Computed values

Task: estimate the DD-PBE0 result for N on O's site in amorphous In-Ga oxide (In:Ga = 1:5) (at an O site originally bonded to Ga at 1.83 Å, Ga at 1.95 Å, Ga at 1.95 Å, Fermi level at the conduction band minimum, against ½N2 and ½O2) (remark: a learned potential made the glass; not checked against measurements, and a related check on crystals missed; one site in one model).
Answer: formation energy at charge +1 6.19 eV and formation energy at charge -1 3.60 eV

Q: What does rev-vdW-DF2 give for an adlayer of atomic Si on Si-terminated PtSi(011) (axes b < a < c) (1.58 nm² cell)?
A: The work function at an adsorbate density of 0.6 nm⁻² is 4.96 eV, the average net Bader charge on each adsorbate at 0.6 nm^-2 is 0.37 e, the work function at an adsorbate density of 10.1 nm⁻² is 4.59 eV, the average net Bader charge on each adsorbate at 10.1 nm^-2 is 0.19 e, the work function at an adsorbate density of 12.7 nm⁻² is 4.71 eV and the average net Bader charge on each adsorbate at 12.7 nm^-2 is 0.14 e.

Q: What does r2SCAN + SOC + Boltzmann transport with a constant mean free path give for In2PdSr (space group Cmcm) (r2SCAN structure, axes a < c < b) (remark: the same calculation in r2SCAN missed its lab check)?
A: The low-field ordinary Hall constant at 295 K for a field applied along the a direction (positive if hole-like) is -2.39 ×10⁻¹⁰ m³/C, the 295 K ordinary Hall coeff. (low field, B along b, − for electrons, + for holes) is 4.50 ×10⁻¹⁰ m³/C, the low-field ordinary Hall coefficient RH at 295 K for B ∥ c is 1.32 ×10⁻¹⁰ m³/C and the ordinary RH at 295 K (low-field limit, directional average, negative if electron-like) is 1.14 ×10⁻¹⁰ m³/C.

Task: estimate the HSE06 on r2SCAN geometries result for a Ga atom (bonded to 5 O at 1.87 to 2.11 Å) in amorphous multicomponent oxide with In, Ga and Zn cations in a mole ratio of 1:4:1 (defect-free, quenched sample 2) (remark: such values missed their lab check; a learned potential made the glass).
Answer: ⁷¹Ga quadrupolar coupling constant C_Q -15.0 MHz

Task: estimate the PBEsol (partly with r2SCAN force constants) + Boltzmann transport (3- and 4-phonon and isotope scattering) result for zinc-blende AlP (space group F-43m) (300 K, relaxation-time approximation).
Answer: Λph at 10% cumulative κph 32 nm, Λph at 50% cumulative κph 290 nm and Λph at 90% cumulative κph 2500 nm

Q: What does r2SCAN+rVV10 give for a KNbO3(001) thin-film capacitor (polar tetragonal P4mm phase) with TiC(001) electrodes at zero bias (short circuit) (17 cation planes thick, ending in KO, rock-salt TiC strained to fit the film, abrupt single-domain model, at the interface that the polarization points away from) (remark: not checked against measurements; the electrode is strained by up to 8.1%)?
A: The areal density of K(film)–C(electrode) contacts is 25.4 per nm², the minimum d(K–C) across the interface (film K, electrode C) is 3.32 Å and the average K(film)–C(electrode) contact distance is 3.32 Å.

Task: estimate the LAK on r2SCAN geometries result for an O atom (bonded to 1 Ga and 3 Zn; 2.90 Å from the defect) at an O vacancy holding one H (charge -1; as H on metal; the missing O was bonded to 3 In and 1 Zn; nearest metals Zn at 1.7 Å, In at 2.0 Å, In at 2.3 Å, In at 2.3 Å and Zn at 3.0 Å) in amorphous-phase InGaZnO4 (remark: such values missed their lab check; a learned potential made the glass; it may ionize in a larger cell; metals trap two of the electrons, and in HSE06 such forms are almost never as stable as charge +1).
Answer: ¹⁷O QCC (C_Q) 2.14 MHz

Task: estimate the HSE06-D3(BJ)//r2SCAN+rVV10 result for Mo(C6H6)2 adsorbed on a full inhibitor layer of acetic acid (bound by AcOH + NH2* → C2H3O2* + NH3; 4.3 per nm²), less one molecule per cell, on amorphous Si3N4 with surface densities of 4.3 NH2 and 4.3 NH per nm² (1.16 nm² cell) (remark: not checked against measurements; a structure isn't fully relaxed; one patch of a glass that a learned potential made; the slab has a lower form).
Answer: molecular adsorption energy (negative if bound) -0.86 eV

Task: estimate the LAK ΔSCF on r2SCAN geometries result for an O atom (neighbours Zn at 1.97 Å (which has 4 O), Ga at 1.97 Å (5 O), Zn at 2.03 Å (5 O); 3.22 Å from the defect) at an O vacancy holding two H (charge 0; as two H on metals; the missing O was bonded to 2 Ga and 1 Zn; nearest metals Ga at 1.7 Å, Zn at 1.9 Å, Ga at 2.9 Å, Zn at 3.4 Å and Zn at 3.6 Å) in amorphous Ga-Zn-O with Ga:Zn = 1:5 (remark: not checked against measurements; a learned potential made the glass; includes a lasting rearrangement of the glass).
Answer: O 1s core-level binding energy shift relative to the O average in the defect-free film -0.86 eV

Q: What does harmonic transition-state theory on RPBE//rev-vdW-DF2 give for the reaction NiO(Cp)* → NiO* + (Cp)* on Ni(111)?
A: The log₁₀ of the forward rate constant kf (s⁻¹) at 200 °C is 6.5, the log₁₀ of the forward rate constant kf (s⁻¹) at 300 °C is 7.6, the log₁₀ of the forward rate constant kf (s⁻¹) at 400 °C is 8.4 and the log₁₀(k_−1/s⁻¹), reverse step, per site with θ = 1 for each reacting adsorbate, T = 300 °C is 9.5.

Task: estimate the harmonic transition-state theory on optB88-vdW//rev-vdW-DF2 result for aluminum–ligand bond scission Al(N(CH3)2)Cl2* → AlCl2* + N(CH3)2* on Al/Rh-terminated RhAl(110) (remark: the same calculation in rev-vdW-DF2 missed its lab check on barriers).
Answer: log₁₀ of the forward rate constant kf (s⁻¹) at 200 °C 5.1, log₁₀ of the forward rate constant kf (s⁻¹) at 300 °C 6.4, log₁₀ of the forward rate constant kf (s⁻¹) at 400 °C 7.4, log₁₀(k_−1/s⁻¹), reverse step, per site with θ = 1 for each reacting adsorbate, T = 300 °C 9.8 and log10 of the probability of reaction per surface impingement from the gas at 300 °C 0.0

Q: What does transition-state theory with Eckart tunneling on PW6B95-D3(BJ)//ωB97X-D3(BJ) give for the gas-phase reaction HfCpCl3 + Si(NH2)(OSiH3)3 → Hf(NH2)CpCl2 + SiCl(OSiH3)3 (second reactant: a molecular model of an amino group on oxide; surface modeled: silicon oxynitride) (remark: not checked against measurements; another of the model's groups binds in the highest saddle, which may lie too low)?
A: The log10 of the high-pressure-limit rate constant (cm³ molecule⁻¹ s⁻¹) at 100 °C is -21.7, the log10 of the high-pressure-limit rate constant (cm³ molecule⁻¹ s⁻¹) at 200 °C is -21.2, the log10 of the high-pressure-limit rate constant (cm³ molecule⁻¹ s⁻¹) at 300 °C is -20.9 and the log10 of the high-pressure-limit rate constant (cm³ molecule⁻¹ s⁻¹) at 400 °C is -20.6.

Q: What does a mean-field microkinetic model on RPBE//rev-vdW-DF2 (worse than guessing on published processes) give for Mo deposition on an Mo(110) substrate by thermal ALD with sequential exposures to MoF6 and then H2O (doses: 10 Pa for 2 s then 100 Pa for 10 s, with 5 s purges) (remark: this model missed its lab check; saturation is unsure, as dense layers rebuild the surface; no growth of Mo; that may be false, as this functional puts deposition too far uphill)?
A: The net Mo atom uptake per ALD cycle at 100 °C is 0.00 atoms/nm².

Task: estimate the HSE06 on r2SCAN+rVV10 geometries result for substitutionally doped 2H-WSe2 (P63/mmc, N on Se, site fraction 6.25%, N_N = 2.0×10²¹ cm⁻³) (bulk layered crystal, periodic array of neutral dopants, at the undoped r2SCAN+rVV10 lattice, no spin-orbit coupling) (remark: not checked against measurements; its carriers are neither clearly free nor bound; the valence band edge is ill-defined).
Answer: calculated center of gravity of the in-gap impurity band relative to the valence-band maximum 0.24 eV, calculated offset from the valence band maximum to the bottom of the in-gap dopant band -0.22 eV, calculated energy above the VBM of the top of the impurity band in the bandgap 1.35 eV, occupied fraction of the impurity-derived gap states 50 %, N character of the in-gap impurity band 10 % and degree of localisation of the in-gap impurity band on the atoms neighbouring N 56 %

Q: What does PBE0-D3(BJ)/SMD//B3LYP-D4 give for H3O⁺-assisted Si–O bond scission by aqueous HF in the Si(OH)3–OB(OH)2 cluster model of borosilicate glass (3 further explicit waters, etchant at 1 mol/L, its parts already together, associative path) (remark: this method missed its lab check)?
A: The relative Gibbs energy of the pre-reactive complex (25 °C, separated reactants as zero) is 16.5 kJ mol⁻¹, the free energy of activation from the separated reactants to the first transition state at 25 °C (Si–F bond formation with 2 hydrogen transfers) is 58.5 kJ mol⁻¹, the ΔG of the adduct intermediate with respect to the separate reactants at 25 °C is 27.9 kJ mol⁻¹, the free energy at 25 °C of the transition state TS2 for Si–O cleavage with 2-fold H transfer relative to the reactants at infinite separation is 45.3 kJ mol⁻¹ and the G_rel of the product complex (25 °C, reference: infinitely separated reactants) is 3.3 kJ mol⁻¹.

Q: What does r2SCAN with HSE06 band edges give for Ta on Si's site in GeSi3 (space group P-4m2) (an ordered alloy, on the 2g site with 2 Si + 2 Ge neighbours at a mean 2.38 Å, in the growth that favours it most, with chemical potentials relative to the elements of -1.38 eV for Ta and 0 eV for Si) (remark: not checked against measurements)?
A: The E_f(q = +1, EF = E_VBM) is 4.35 eV, the E_f(q = 0, EF = E_VBM) is 4.71 eV, the E_f(q = -1, EF = E_VBM) is 5.41 eV and the formation energy with the Fermi level at midgap is 4.71 eV.